Calculated properties

formula; symmetry; case; method; remark; log₁₀ K_eq for the pairing reaction X + Y ⇌ XY at 100 °C (dilute limit, concentrations normalized per host atom); log₁₀ K_eq for the pairing reaction X + Y ⇌ XY at 400 °C (dilute limit, concentrations normalized per host atom)
copper (Cu); #225; substitutional Cl-F pair (both on Cu sites), 108-site supercell; r2SCAN; "not checked against measurements; the two sharing one site, which wasn't tried, may be lower; only an order of magnitude, with no vibrational entropy"; 10.8; 5.9